DFT results

When Ga3NbTi2 [Cmmm, orthorhombic] is calculated with r2SCAN (remark: metallic, and in good metals electrons carry most of the heat), the K/μ is 1.84, the longitudinal wave velocity is 5.84 km s⁻¹, the transverse speed of sound is 3.28 km s⁻¹, the average speed of sound is 3.65 km s⁻¹, the T_D is 434 K and the lower limit of lattice thermal conductivity is 1.1 W m⁻¹ K⁻¹. When Sn4AuIr2 [R-3m, rhombohedral] is calculated with r2SCAN (remark: metallic, and in good metals electrons carry most of the heat), the K/μ is 3.12, the longitudinal wave velocity is 3.83 km s⁻¹, the transverse speed of sound is 1.82 km s⁻¹, the average speed of sound is 2.04 km s⁻¹, the T_D is 220 K and the lower limit of lattice thermal conductivity is 0.54 W m⁻¹ K⁻¹. When NiGeAsO6 [P-31c, trigonal] is calculated with r²SCAN+U (remark: metallic, and in good metals electrons carry most of the heat), the K/μ is 2.37, the longitudinal wave velocity is 6.91 km s⁻¹, the transverse speed of sound is 3.59 km s⁻¹, the average speed of sound is 4.02 km s⁻¹, the T_D is 561 K and the lower limit of lattice thermal conductivity is 1.7 W m⁻¹ K⁻¹. We ran r2SCAN on ordered Ge0.75Si0.25 [P-4m2, tetragonal] and found that its K/μ is 1.31, its longitudinal wave velocity is 5.83 km s⁻¹, its transverse speed of sound is 3.58 km s⁻¹, its average speed of sound is 3.96 km s⁻¹, its T_D is 420 K and its lower limit of lattice thermal conductivity is 0.92 W m⁻¹ K⁻¹.